Simulation summary

According to r²SCAN+rVV10 with spin–orbit coupling, Al substituting for Mo in free-standing monolayer 2H-MoSe₂ (remark: such values missed their lab check) has a (-1/-2) level relative to the valence band maximum of 1.63 eV, a (-1/-2) level's depth below the conduction band minimum of -0.17 eV and an ε(-1/-2) vs. vacuum of -3.85 eV.